{"compound": "HfPt₄Se₉Te", "space_group": "No. 156", "system": "neutral Se vacancy (V_Se) (site 6 of 9), 45 atoms/cell", "method": "rVV10", "mean density of states in a window of roughly ±0.4 eV centred on E_F [states/eV per atom]": 0.315}
{"compound": "Ta₅Ti₂C₇", "space_group": "No. 166", "system": "Si dopant on a C site (Si_C) (site 1 of 4), 14.3% Si substitution", "method": "r2SCAN", "mean density of states in a window of roughly ±0.4 eV centred on E_F [states/eV per atom]": 0.349}
{"compound": "Co₃Ni₅", "space_group": "No. 25", "system": "neutral antisite Co on the Ni sublattice (Co_Ni) (site 5 of 5), 32 atoms/cell", "method": "r2SCAN+rVV10", "mean density of states in a window of roughly ±0.4 eV centred on E_F [states/eV per atom]": 1.026, "spin polarization around the Fermi energy [%]": -73.81, "total magnetic moment per cell [μ_B]": 38, "max. atomic spin moment m_s [μ_B]": 1.974}
{"compound": "GeSi₄C₂", "space_group": "No. 8", "system": "Sn dopant on a Si site (Sn_Si) (site 5 of 8), 1-in-24 replacement", "method": "PBEsol", "mean density of states in a window of roughly ±0.4 eV centred on E_F [states/eV per atom]": 0.236}
{"compound": "Ti₂Co₂Cu₂GaAl", "space_group": "No. 115", "system": "neutral antisite Ga on the Cu sublattice (Ga_Cu), 32 atoms/cell", "method": "r2SCAN+SOC", "mean density of states in a window of roughly ±0.4 eV centred on E_F [states/eV per atom]": 0.681}
{"compound": "AlB2-type zirconium diboride", "space_group": "No. 191", "system": "vanadium dopant on a Zr site, 1-in-8 replacement", "method": "r2SCAN", "mean density of states in a window of roughly ±0.4 eV centred on E_F [states/eV per atom]": 0.172}
{"compound": "Ti3Nb13", "space_group": "Amm2", "system": "Hf substituting for Ti (next to 12 Nb and 2 Ti), 1 in 6", "method": "r2SCAN", "mean density of states in a window of roughly ±0.4 eV centred on E_F [states/eV per atom]": 1.396}
{"compound": "Ti₃AgS₆", "space_group": "No. 163", "system": "neutral interstitial Ti (Tiᵢ), 40 atoms/cell", "method": "HISS", "mean density of states in a window of roughly ±0.4 eV centred on E_F [states/eV per atom]": 0.386}
{"compound": "HfPdCu", "space_group": "P4/nmm", "method": "r2SCAN+rVV10", "mean density of states in a window of roughly ±0.4 eV centred on E_F [states/eV per atom]": 0.310}
{"compound": "La2PdPtSi2", "space_group": "Pc", "method": "AM05", "mean density of states in a window of roughly ±0.4 eV centred on E_F [states/eV per atom]": 0.664}
{"compound": "MgTa₃Fe₈", "space_group": "No. 156", "system": "neutral Ta vacancy (V_Ta) (next to 12 Fe, 1 Mg and 3 Ta), 36 atoms/cell", "method": "r2SCAN", "mean density of states in a window of roughly ±0.4 eV centred on E_F [states/eV per atom]": 0.646, "spin polarization around the Fermi energy [%]": 3.32, "total magnetic moment per cell [μ_B]": 41.43, "max. atomic spin moment m_s [μ_B]": 2.130}
{"compound": "MoPd₉Ag₂", "space_group": "No. 123", "system": "Mg dopant on an Ag site (Mg_Ag), 1-in-4 replacement", "method": "r2SCAN", "mean density of states in a window of roughly ±0.4 eV centred on E_F [states/eV per atom]": 0.884}
{"compound": "6R-tantalum disulfide", "method": "HSE06+D3(BJ)", "mean density of states in a window of roughly ±0.4 eV centred on E_F [states/eV per atom]": 0.405}
{"compound": "MgCu₉In₂", "space_group": "No. 12", "system": "neutral antisite In on the Cu sublattice (In_Cu) (site 3 of 3), 36 atoms/cell", "method": "r2SCAN", "mean density of states in a window of roughly ±0.4 eV centred on E_F [states/eV per atom]": 0.352}
{"compound": "BaRu2BP", "space_group": "I4mm", "system": "neutral O interstitial, 25-atom cell", "method": "LDA", "mean density of states in a window of roughly ±0.4 eV centred on E_F [states/eV per atom]": 0.311}
{"compound": "Co₄GaSe₈", "space_group": "No. 216", "method": "HSE06", "mean density of states in a window of roughly ±0.4 eV centred on E_F [states/eV per atom]": 0.317}